* Ga1 Ge1 Mn1 in P4/nmm, No. 129: r²SCAN magnetic moment per atom 0.00 Bohr magnetons per atom; vs measured: saturation moment per atom = 0.553 μB (Cu2Sb type)